Calculated properties

* NaMn2F5 (space group P-1, no. 2), transition: Curie: r²SCAN fit to orders Curie-Weiss temperature from energy mapping -74 K, magnon bandwidth from energy mapping 16 meV, spin-wave stiffness D from energy mapping 42 meV Å²
* GdMg2P2 (space group P-3m1, no. 164): r²SCAN shear modulus μ 51 GPa, Young's modulus of elasticity 125 GPa
* Ti3Fe13Co4 (space group I4/mcm, no. 140): r²SCAN volume 12.8 Å^3/atom
* Sr3WN4 (space group P-42_1c, no. 114): PBE mass density 5.88 g/cm^3, ΔE vs. competing phases 69 meV per atom, cohesive energy of the solid 5.13 eV per atom
* Tb3HO4 (space group P-6m2): PBEsol (remark: 4f moments left out) net magnetization 0.00 μB per atom
* Ta3Si (space group I-4, no. 82): r²SCAN E_f -0.46 eV per atom; vs lab value: Ta3Si (P42/n): formation enthalpy = -154 kJ/mol (298 K)
* Mn2F5 (space group C2/m, no. 12): r²SCAN+U energy advantage of parallel spin alignment over the best alternative arrangement -8 meV per magnetic atom
* Cs6Pr4Te9 (space group P2/m, no. 10): PBE E_f -1.32 eV per atom